DFT results

compound  theory  result
LaSn3 (111)/Co2FeGa (111)  r2SCAN+rVV10  ideal work of separation 2.93 J/m^2; minimum distance across the interface d_min 2.50 angstrom; Φ(LaSn3) − Φ(Co2FeGa) -0.484 eV
Fe3Si (111)/InN (10-10)  r2SCAN+rVV10  minimum distance across the interface d_min 1.88 angstrom; dipole-induced potential shift at the interface -0.0587 eV